SrAgCrSe3 (space group No. 11), Br_Se defect (next to 3 Ag and 1 Cr), 16.7% Br by GGA-PBEsol -> cell spin magnetic moment 7 Bohr magnetons, largest local magnetic moment (spin contribution) 3.228 Bohr magnetons
KCuTe (space group P-6m2), neutral Cu vacancy, 24-atom cell by r2SCAN+rVV10 (remark: doubtful) -> cell spin magnetic moment 0.201 Bohr magnetons, largest local magnetic moment (spin contribution) 0.019 Bohr magnetons
montroydite (HgO) (space group No. 62), Mn_Hg defect, 1 in 16 by DFT-LDA (remark: doubtful: the moment doesn't fit the electron count, so bands are partly filled on this k-mesh) -> cell spin magnetic moment 3.97 Bohr magnetons, largest local magnetic moment (spin contribution) 3.773 Bohr magnetons
Mg3CdZn3O7 (space group No. 160), V_Mg⁰ defect (site 1 of 3), 42-atom cell by GAM (remark: doubtful: the moment doesn't fit the electron count, so bands are partly filled on this k-mesh) -> cell spin magnetic moment 1.885 Bohr magnetons, largest local magnetic moment (spin contribution) 0.405 Bohr magnetons
Ba2BiNbO6 (space group C2/c), Ge substituting for Bi, 1 in 4 by r²SCAN -> cell spin magnetic moment 1 Bohr magnetons, largest local magnetic moment (spin contribution) 0.150 Bohr magnetons
RuTlTeO6 (space group No. 149), Cu_i⁰ defect, 27-atom cell by HSE12 -> cell spin magnetic moment 4 Bohr magnetons, largest local magnetic moment (spin contribution) 1.196 Bohr magnetons
CsCu3S2 (space group No. 164), As_S defect, 1 in 12 by WC (remark: doubtful: the moment doesn't fit the electron count, so bands are partly filled on this k-mesh) -> cell spin magnetic moment 0.555 Bohr magnetons, largest local magnetic moment (spin contribution) 0.152 Bohr magnetons
tetragonal PbTiO3, Ag_Ti defect, 1 in 8 by r²SCAN (remark: doubtful: the moment doesn't fit the electron count, so bands are partly filled on this k-mesh) -> cell spin magnetic moment 0.852 Bohr magnetons, largest local magnetic moment (spin contribution) 0.427 Bohr magnetons
Mg3V2O8 (space group No. 64), Ge_V defect, 1 in 4 by r²SCAN -> cell spin magnetic moment 1 Bohr magnetons, largest local magnetic moment (spin contribution) 0.320 Bohr magnetons
Ba3Cr2S6 (space group R-3c), As substituting for S, 1 in 24 by HLE16 (remark: not the ground state) -> cell spin magnetic moment 25 Bohr magnetons, largest local magnetic moment (spin contribution) 3.774 Bohr magnetons
hexagonal InGaO3 (space group P63/mmc), Gd substituting for In, 1 in 6 by PBEsol+SOC -> cell spin magnetic moment 6.954 Bohr magnetons, largest local magnetic moment (spin contribution) 6.726 Bohr magnetons, largest absolute orbital contribution to an atom's magnetic moment 0.020 Bohr magnetons
Hf2S3Se (space group P3m1), Ta substituting for Hf (site 4 of 4), 1 in 12 by B3LYP (remark: doubtful) -> cell spin magnetic moment 0.500 Bohr magnetons, largest local magnetic moment (spin contribution) 0.194 Bohr magnetons
U3Pd3Sb4 (space group I-43d), Si substituting for Sb, 1 in 16 by rVV10 -> cell spin magnetic moment 23.01 Bohr magnetons, largest local magnetic moment (spin contribution) 1.925 Bohr magnetons
Mg3Se2Te (space group No. 9), Sb_Te defect, 1 in 8 by GGA-PBEsol -> cell spin magnetic moment 1 Bohr magnetons, largest local magnetic moment (spin contribution) 0.314 Bohr magnetons
Mg3MnO4 (space group No. 47), F_O defect (site 1 of 3), 1 in 16 by HSE (remark: doubtful) -> cell spin magnetic moment 0.250 Bohr magnetons, largest local magnetic moment (spin contribution) 4.530 Bohr magnetons
stannite-type Cu2ZnGeSe4, Ir_Cu defect, 1 in 8 by GGA-PBEsol (remark: doubtful: the moment doesn't fit the electron count, so bands are partly filled on this k-mesh) -> cell spin magnetic moment 0.962 Bohr magnetons, largest local magnetic moment (spin contribution) 0.387 Bohr magnetons
AgBSe2, neutral Ag-on-Se antisite (3-fold site) in a sheet, 32-atom cell by r²SCAN -> cell spin magnetic moment 1 Bohr magnetons, largest local magnetic moment (spin contribution) 0.165 Bohr magnetons
RbBeCl3 (space group C2/m), neutral Cl vacancy (4-fold site), 30-atom cell by r²SCAN -> cell spin magnetic moment 1 Bohr magnetons, largest local magnetic moment (spin contribution) 0.191 Bohr magnetons
ZrSHCl (space group R3m), neutral Cl vacancy, 28-atom cell by mBJ -> cell spin magnetic moment 1 Bohr magnetons, largest local magnetic moment (spin contribution) 0.149 Bohr magnetons
RuAl2 (space group No. 139), Zr_Ru defect, 1 in 9 by mBEEF (remark: doubtful: the moment doesn't fit the electron count, so bands are partly filled on this k-mesh) -> cell spin magnetic moment 1.829 Bohr magnetons, largest local magnetic moment (spin contribution) 0.671 Bohr magnetons
CdIn4As4Se (space group No. 160), Ge_As defect (site 1 of 4), 1 in 16 by r2SCAN+rVV10 (remark: doubtful: the moment doesn't fit the electron count, so bands are partly filled on this k-mesh) -> cell spin magnetic moment 0.556 Bohr magnetons, largest local magnetic moment (spin contribution) 0.124 Bohr magnetons
InGa6As7 (space group No. 160), V_Ga⁰ defect (site 4 of 6), 42-atom cell by r2SCAN+D3(BJ) (remark: doubtful: the moment doesn't fit the electron count, so bands are partly filled on this k-mesh) -> cell spin magnetic moment 1.458 Bohr magnetons, largest local magnetic moment (spin contribution) 0.205 Bohr magnetons
SrCaH2B5O10Cl (space group P1), Si substituting for B (site 5 of 5), 1 in 10 by r2SCAN+D4 -> cell spin magnetic moment 1 Bohr magnetons, largest local magnetic moment (spin contribution) 0.242 Bohr magnetons
RbMnO6I (space group P312), neutral H interstitial, 27-atom cell by r²SCAN -> cell spin magnetic moment 7.999 Bohr magnetons, largest local magnetic moment (spin contribution) 2.692 Bohr magnetons